Compound; Symmetry; Case; Functional; Remark; Electron affinity (EA) [eV]; experimental value
trigonal Hg2Zn2S3Se; P3m1; (11-20) surface plane, t_film = 8.2 Å; PBE; -; 4.55; -
Sr2HfSnO6; I4/m; (100) surface, 5.7 Å film; PBEsol; -; 2.49; -
Sb4SSe5; -; neutral Se vacancy (VSe) (site 2 of 3) in a sheet, simulation box of 20 atoms; PBEsol; -; 4.62; -
HfSSe; C2/m; sheet, 3 layers; PBE+D3(BJ); -; 5.19; -
Ge3SSeTe; P3m1; (11-20) surface, 4.0 Å film; AM05; -; 3.81; -
trigonal MgZnTe2; P3m1; (11-20) surface plane, t_film = 13.4 Å; PW91; -; 3.67; -
rock-salt PbSe; Fm-3m; (110) surface, 13.1 Å film; PBE; -; 3.82; PbSe (Fm-3m): electron affinity 4.2 eV
tetragonal SrTiO3; I4/mcm; (100) surface, 8.2 Å film; rev-vdW-DF2; -; 3.88; SrTiO3 (Pm-3m): electron affinity 3.9 eV
alpha-cristobalite SiO2; P41212; (001) surface, 5.2 Å film; LDA; -; 4.45; SiO2 (amorphous): electron affinity 0.9 eV (300 K, approximate)
hexagonal In2TeSe; P6_3mc; freestanding sheet, 2L; r2SCAN+D3(BJ); doubtful; 4.13; -
SnSSe; -; freestanding sheet; PBE; doubtful; 5.24; -
CdZnTe2; P3m1; (11-20) surface, 9.0 Å film; PBE+D3(BJ); -; 3.39; -
ZnO; -; (10-10) surface plane, t_film = 8.5 Å; PBE0@PBE; -; 4.40; electron affinity 4.6 eV (single crystal, (10-10) face, sputtered and annealed, extrapolated to time zero after annealing, ARUPS)
trigonal MgGeN2; P3m1; (11-20) surface plane, t_film = 9.7 Å; PBE; -; 4.15; -
diamond (C); -; (111) surface plane, H-passivated thin film, t = 8.2 Å; PW91; -; 0.92; -
trigonal InAl2NP2; P3m1; (11-20) surface plane, t_film = 7.5 Å; PBE; -; 4.14; -